First-principles data

* HF2⁻-mediated Si–N bond breaking in the SiF3-N(SiH3)2 cluster model of silicon nitride in water, with 3 extra explicit water molecules and 1 M etchant, via an associative route: PBE0-D3(BJ)/SMD//B3LYP-D4 (remark: this method missed its lab check) free energy of the Si–N bond-breaking transition state TS4 relative to the isolated reactants at 25 °C -39.3 kJ mol⁻¹, G(product complex) − G(separated reactants) at 25 °C -61.1 kJ mol⁻¹
* aqueous cleavage of the Si-N bond of Si(NH2)2(OH)-NHSiH3 (a cluster model of silicon nitride) by water (helped by acetic acid), with 3 extra explicit water molecules and 1 M etchant, via an associative route: PBE0-D3(BJ)/SMD//B3LYP-D4 (remark: this method missed its lab check) Gibbs free energy of TS4 (Si–O bond formation) relative to the separated reactants at 25 °C -5.1 kJ mol⁻¹, free energy of the adduct INT4 relative to the isolated reactants at 25 °C -10.8 kJ mol⁻¹, relative free energy ΔG of the adduct IM5 at 25 °C (separated reactants taken as zero) -13.1 kJ mol⁻¹, Gibbs energy of the sixth transition state relative to the separated reactants (2 H transfers, 25 °C) -1.8 kJ/mol, ΔG(isolated reactants → adduct IM6) at 25 °C -42.2 kJ mol⁻¹, Gibbs energy of the seventh transition state relative to the separated reactants (Si-N breaks, 25 °C) -23.1 kJ/mol